With DFT (r2SCAN), we obtain for tetragonal CaCoSiN (P4/nmm) a volume per atom of 13.9 Å3/atom.
With DFT (r2SCAN), we obtain for a (001) slab of orthorhombic Mo4N3 (Imm2) an E_surf of 2.52 J/m².
Calculations on cubic Sr2AuSb (Fm-3m) with r2SCAN+rVV10 yield a volume per atom of 30.1 Å3/atom.
Calculations on a (11-22) slab of trigonal BiGaTeO6 (P312) with DFT (PBEsol) yield an E_surf of 0.88 J/m².
Calculations on tetragonal Na3VO4 (I-42m) with DD-r2SCANH yield a DD-r2SCANH minimum direct gap minus fundamental gap of 0.19 eV.
Calculations on tetragonal HgSb2 (I4122) with r2SCAN+rVV10 yield a D_calc of 7.79 g/cm3, a signed distance to the hull of all other phases (positive above) of 73 meV/atom, a crystal binding energy relative to isolated atoms of 2.04 eV/atom and a DOS at EF of 0.17 per eV per atom.
Calculations on Ba2CrNbO6 (P63/mmc) with r2SCAN+U yield a computed VBM–CBM gap of 2.15 eV.
With DFT (PBEsol), we obtain for NiAs-type TiS a bulk elastic modulus of 155 GPa.